Calculated properties

HSE06 ΔSCF on r2SCAN geometries gives Al on Hf's site next to N on O's site in monoclinic HfO2 (P21/c) (charge +2, on the O site with 3 Hf at 2.04 to 2.14 Å, atom: Hf with 6 O at 2.03 to 2.22 Å and 1 N at 2.43 Å, 2.2 Å from the defect) (remark: such values missed their lab check, which had only other elements; the frozen core may make Hf's shifts 10 to 20% too large) a Hf 4f binding energy shift with respect to the pristine bulk of 0.49 eV.
PBEsol ΔSCF on HSE06 geometries gives a Hf atom (bonded to 6 O at 1.95 to 2.27 Å; 2.3 Å from the defect's centre; 1.4 Å into the monoclinic HfO2 from the interface) at an O vacancy (charge +2; 1.5 Å into the monoclinic HfO2 from the interface) in a stack of monoclinic HfO2(001) slab supported on non-crystalline SiO2 (remark: atoms' shifts narrowly missed their lab check; one small model of the interface; the frozen core made Hf's shifts 21% too large in test molecules) a XPS binding-energy shift of Hf 4f from the same atom's defect-free value of 0.80 eV, an initial-state part of the defect-induced Hf 4f BE shift (same atom, with vs. without the defect) of 0.83 eV and a final-state (screening) contribution to the Hf 4f binding energy shift relative to the same atom in the defect-free structure of -0.03 eV.